{"compound": "SiClN(CH3)2(ads) → N(CH3)2(ads) + SiCl(ads) on Si-terminated t-MoSi2(112)", "method": "harmonic transition-state theory on rev-vdW-DF2", "remark": "this method missed its lab check on barriers; the surface itself rearranges", "log10 of the backward rate constant in site⁻¹ s⁻¹ at 300 °C and unit coverages": 10.5}